r²SCAN run on trigonal Cu2 Ge2 Mg1 Y1 [P-3m1, no. 164] finished: mean Bader basin volume (Y) = 15.7 Å³, mean Bader basin volume (Mg) = 5.6 Å³, mean Bader basin volume (Cu) = 16.9 Å³, mean Bader basin volume (Ge) = 23.9 Å³
r²SCAN run on monoclinic Au1 Ga1 V1 [P2_1/m, no. 11] finished: net moment = 0.0 μB per atom
r²SCAN run on orthorhombic La4 N1 O3 [Cmmm, no. 65] finished: reflectance (450 nm) = 4 %, reflectance (550 nm) = 60 %, reflectance (633 nm) = 77 %, reflectance (650 nm) = 80 %
r²SCAN run on monoclinic C2 N3 O1 Zr6 [C2/m, no. 12] finished: elastic constant (C46) = 25.2 GPa
r²SCAN run on hexagonal In3 Ni1 Ru2 Sc3 [P-62m, no. 189] finished: wavelength (dip in reflectance) = 530 nm, reflectance (dip in reflectance) = 50 %
r2SCAN+rVV10 run on tetragonal Au3 Ba2 Bi4 In1 [P-4m2, no. 115] finished: reflectance (450 nm) = 50 %, reflectance (550 nm) = 50 %, reflectance (633 nm) = 53 %, reflectance (650 nm) = 53 %
r²SCAN run on orthorhombic C1 Fe4 Ge2 Mn2 [Fmmm, no. 69] finished: volume = 12 Å³ per atom
r²SCAN run on trigonal Au4 Mg3 Y2 [P-3m1, no. 164] finished: states at Fermi level with spin-orbit coupling = 0.52 per eV per atom
HSE06 run on monoclinic Fe2 Ni1 O8 P2 [P2_1/c, no. 14] finished: calculated band gap = 3.6 eV
r²SCAN run on rhombohedral C2 Pu2 Th1 [R-3m, no. 166] finished: electrons per atom (filled shells, Th 6d) = 2.3, electrons per atom (filled shells, Th 5f) = 0.5, band centre from the Fermi level (filled shells, Th 5f) = -1.93 eV, electrons per atom (filled shells, Pu 6d) = 2.1, electrons per atom (filled shells, Pu 5f) = 5.2, band centre from the Fermi level (filled shells, Pu 5f) = -1.26 eV
r²SCAN run on tetragonal Al9 Sc2 Ti1 [P4/mmm, no. 123] finished: volume = 16 Å³ per atom
r²SCAN run on BaLaPt2Zn2 [P-3m1] finished: bulk modulus = 68 GPa
r²SCAN run on Cu2Ni3Se8 [C2/m] finished: energy of formation = -0.2 eV per atom
r²SCAN run on FePd5Au4 [P4/mmm] finished: states at the Fermi level = 0.50 per eV per atom
r²SCAN run on CoZnIn [Pmmm] finished: permittivity at 633 nm (ε1) = -2.1, permittivity at 633 nm (ε2) = 20
r2SCAN+rVV10 run on triclinic C12H9NO3S2 [P-1, no. 2] finished: energy of formation = -0.1 eV per atom